Computed values

## SrSnSe2 (P4/mmm)
r2SCAN+rVV10 results
E_f: -1.40 eV atom⁻¹

## V4MnNi10 (Immm)
r2SCAN results
volume per atom: 11.1 Å³ per atom

## CrMoO3 (R-3)
r2SCAN+U results
E_f: -2.15 eV atom⁻¹

## (110)-oriented LiSi2N3 surface (Cmc21)
r2SCAN results
ionization energy: 5.68 eV

## Co3Ni4Pd (R-3m)
r2SCAN results
volume per atom: 11.3 Å³ per atom

## LiFeAlH6 (P312)
r2SCAN results
volume per atom: 7.7 Å³ per atom

## Ta4WFe (P4/mmm)
r2SCAN results
density: 16.19 g/cm3
E_coh per atom: 7.46 eV atom⁻¹
density of states at the Fermi level: 0.661 per eV per atom

## BaClF5 (P21/m)
r2SCAN results
G: 13 GPa
Young's modulus of elasticity: 34 GPa

## CrCoNiCuH4 (Cm)
r2SCAN results
volume per atom: 6.9 Å³ per atom

## In2MoO3 (P-1)
r2SCAN results
volume per atom: 17.2 Å³ per atom

## MgMn3O4 (P-43m)
r2SCAN results
E_f: -2.13 eV atom⁻¹

## tetragonal calcium chloride
r2SCAN results
calculated band-gap energy: 5.92 eV
lab value: CaCl2 (Pnnm): band gap 10.5 eV (single crystal, XPS and quantum yield)